Al2SrTe4 (P4/nbm), -2% (110) biaxial strain by DFT-LDA → strain energy per atom 6.568 meV per atom, ⟨σ∥⟩ (tension positive) -1.607 GPa
K2NiF4-type ZrBa2O4, uniaxially strained by -1% along [100] by DFT (PBEsol) → strain energy per atom 1.186 meV per atom, stress along the uniaxial loading direction (positive for tension) -2.140 GPa
Mg2V2O7 (P-1), -2% biaxial strain in the (010) plane by DFT (PBEsol) → strain energy per atom 5.129 meV per atom, ⟨σ∥⟩ (tension positive) -3.426 GPa
TaAs (I4_1md), uniaxially strained by +1% along [001] by DFT (PBEsol) → strain energy per atom 0.943 meV per atom, stress along the uniaxial loading direction (positive for tension) 1.666 GPa
cubic AlNaCs2F6 (Fm-3m), -1% (001) biaxial strain by DFT-LDA → strain energy per atom 0.632 meV per atom, ⟨σ∥⟩ (tension positive) -0.694 GPa
InCuSr2O3S (P4/nmm), +1.6% (001) biaxial strain, out-of-plane dimension fixed by DFT (PBEsol) → strain energy per atom 5.866 meV per atom, ⟨σ∥⟩ (tension positive) 3.551 GPa
Sc4Se3STe2 (C2), +2% (010) biaxial strain, out-of-plane dimension fixed by DFT (PBEsol) → strain energy per atom 8.647 meV per atom, ⟨σ∥⟩ (tension positive) 2.604 GPa
Hg2Cu4SiGeS8 (Pm), uniaxially strained by -1% along [100] by DFT (PBEsol) → strain energy per atom 0.745 meV per atom, stress along the uniaxial loading direction (positive for tension) -1.250 GPa
AlBN2 (P-4m2), +2% biaxial strain in the (001) plane by rSCAN → strain energy per atom 9.919 meV per atom, ⟨σ∥⟩ (tension positive) 10.05 GPa
ZrNbV4 (F-43m), +1% uniaxial strain along [111] by PET-OMAD-S (machine-learned potential) → strain energy per atom 0.121 meV per atom, stress along the uniaxial loading direction (positive for tension) 0.347 GPa
Cs3NaMoWO8 (P3m1), +1% biaxial strain in the (0001) plane, other dimensions held by PET-MAD-S 1.6 (machine-learned potential) → strain energy per atom 0.856 meV per atom, ⟨σ∥⟩ (tension positive) 0.653 GPa
CoPS (Pmn21), +2% uniaxial strain along [100] by DFT-LDA → strain energy per atom 4.195 meV per atom, stress along the uniaxial loading direction (positive for tension) 5.247 GPa
AgLaSi (I4_1md), +2.4% (001) biaxial strain, out-of-plane dimension fixed by PET-MAD-S 1.6 (machine-learned potential) → strain energy per atom 12.88 meV per atom, ⟨σ∥⟩ (tension positive) 3.462 GPa
BaHfV2O8 (P-3m1), +2% biaxial strain in the (10-10) plane by DFT (PBEsol) → strain energy per atom 3.898 meV per atom, ⟨σ∥⟩ (tension positive) 1.824 GPa
Mg2CdZn2O5 (R-3m), -0.75% uniaxial strain along [1-100] by r2SCAN meta-GGA → strain energy per atom 0.499 meV per atom, stress along the uniaxial loading direction (positive for tension) -1.683 GPa
BiCaKI6 (P312), +1.6% (0001) biaxial strain, out-of-plane dimension fixed by MACE-MPA-0 (machine-learned potential) → strain energy per atom 1.970 meV per atom, ⟨σ∥⟩ (tension positive) 0.387 GPa
LiScNiSi (F-43m), +1.2% biaxial strain in the (001) plane by DFT (PBEsol) → strain energy per atom 2.420 meV per atom, ⟨σ∥⟩ (tension positive) 2.569 GPa
BiNi6V (P4/mmm), -3% (001) biaxial strain, out-of-plane dimension fixed by r2SCAN meta-GGA → strain energy per atom 31.13 meV per atom, ⟨σ∥⟩ (tension positive) -14.87 GPa
Pt2Sn2S7Te (Cm), shear strain of +3.6% between the [001] and [010] directions by DFT (PBEsol) → strain energy per atom 1.945 meV per atom, shear stress 0.757 GPa
MgSnP2O8 (C2/m), -1.5% biaxial strain in the (100) plane by SevenNet-0 (machine-learned potential) → strain energy per atom 3.112 meV per atom, ⟨σ∥⟩ (tension positive) -2.875 GPa
ordered In0.5Al0.5P (P3m1), +3% (0001) biaxial strain by DFT-LDA → strain energy per atom 19.63 meV per atom, ⟨σ∥⟩ (tension positive) 4.650 GPa
Cu2GeSSe2 (Cmc2_1), +2.4% (010) biaxial strain, out-of-plane dimension fixed by DFT (PBEsol) → strain energy per atom 11.78 meV per atom, ⟨σ∥⟩ (tension positive) 3.717 GPa
In4Sb3Bi (P-43m), +4.5% biaxial strain in the (001) plane, other dimensions held by r2SCAN meta-GGA → strain energy per atom 37.24 meV per atom, ⟨σ∥⟩ (tension positive) 3.341 GPa
AlGaB2Sb4 (Pmm2), +3% (001) biaxial strain by r2SCAN meta-GGA → strain energy per atom 16.24 meV per atom, ⟨σ∥⟩ (tension positive) 3.539 GPa